formula; system; method; remark; activation energy (Ea) relative to the adsorbed reactant state [eV]; TS energy shift, covered minus clean surface, gas-referenced [eV]
splitting of adsorbed RuF into ruthenium and fluorine adatoms on the (0001) face of ruthenium already covered with 23.6 boron atoms per square nanometer; 1.02 nm² cell; RPBE//rev-vdW-DF2; "the layer has a lower arrangement that the search missed; the search may have missed a lower arrangement of the layer; only an estimate, as no saddle converged; the top lies below the separated reactants or products"; -0.02; -2.25